Calculated properties

Formula  Symmetry  Functional  Remark  Energy of mixing from AgGaSe2O8 and AgGaS2O8 in the C2/m structure [meV/atom]
AgGaSeSO8  Cm  MS2  doubtful: it includes the strain energy of another functional's geometry  6.328